{"formula": "LiPbP3O9", "sg": "P-1, #2", "xc": "DFT (r2SCAN)", "electron m* at 11° relative to the c axis [m0]": 0.80, "electron effective mass m* along a direction tilted 4° from the reciprocal axis a* [m0]": 1.1, "electron effective mass me* (6° off the b-axis) [m0]": 7.4}
{"formula": "Sc2CoCu", "sg": "P4/mmm", "xc": "DFT (r2SCAN)", "wavelength of the reflectance dip [nm]": 410, "reflectance at the dip minimum [%]": 40}
{"formula": "Sr2Ca4As3F2", "sg": "I4/mmm, #139", "xc": "DFT (r2SCAN)", "calculated energy gap [eV]": 0.00}
{"formula": "BaPd2Ag3", "sg": "P6/mmm", "xc": "DFT (r2SCAN)", "ρλ figure of merit along the worst transport axis [×10⁻¹⁶ Ω m²]": 18.3}
{"formula": "Fe(SO4)2", "sg": "P1, #1", "xc": "r2SCAN+U", "absolute difference between majority- and minority-spin VBM energies [eV]": 0.21, "E_CBM(opposite spin) − E_CBM [eV]": 1.87}
{"formula": "ScPdGa2", "sg": "Cmcm", "xc": "DFT (r2SCAN)", "unscreened Drude plasma energy [eV]": 4.36, "lowest of the three principal unscreened plasma energies [eV]": 4.08, "position of the lowest plasmon resonance [eV]": 14.13, "localized surface plasmon resonance quality factor −ε1/ε2 at 633 nm": 0.03, "solar absorptivity of the opaque material [%]": 43, "daylight transmission at 10 nm thickness [%]": 25}
{"formula": "Ni5Pt6Zn", "sg": "Cmmm, #65", "xc": "DFT (r2SCAN)", "plasma energy [eV]": 5.54, "root-mean-square Fermi velocity [×10⁵ m/s]": 4.43, "ρ·λ [×10⁻¹⁶ Ω m²]": 9.32, "lowest plasma frequency ωp [eV]": 5.13, "largest principal value of ωp [eV]": 5.84, "resistivity × MFP along the best axis [×10⁻¹⁶ Ω m²]": 8.24}
{"formula": "Te3Cl2", "sg": "P2_1/c, #14", "xc": "r2SCAN+rVV10", "shear modulus [GPa]": 11.8, "Young modulus [GPa]": 29.5, "Poisson's ratio (μ)": 0.24, "volumetric mass density [g/cm^3]": 4.88, "bulk modulus (K) [GPa]": 18.5, "elastic anisotropy index Aᵁ": 0.67, "observed": "density 4.9 g/cm³ (single crystal, observed density, direct density measurement)"}
{"formula": "LiPtRhO4", "sg": "Imma, #74", "xc": "DFT (r2SCAN)", "Vzz at the Li nucleus [×10²¹ V/m²]": 0.041, "EFG asymmetry parameter η at the Li site": 0.98, "Li NQCC (absolute value) [MHz]": 0.039, "highest Li NQR frequency [MHz]": 0.023, "Vzz at the Rh nucleus [×10²¹ V/m²]": 4.18, "EFG asymmetry parameter η at the Rh site": 0.83}
{"formula": "Nb3Fe7CoAl", "sg": "P3m1, #156", "xc": "DFT (r2SCAN)", "density of states at the Fermi level [per eV per atom]": 0.72}
{"formula": "YAu2Ga", "sg": "R-3m, #166", "xc": "DFT (r2SCAN)", "average Bader charge of Y [e]": 1.83, "average Bader charge of Au [e]": -1.09, "average Bader charge of Ga [e]": 0.34}
{"formula": "AgIn4Sn", "sg": "Fddd, #70", "xc": "DFT (r2SCAN)", "first-neighbor distance r(Ag–In) [angstrom]": 3.09, "first-neighbor distance r(Ag–Sn) [angstrom]": 3.09}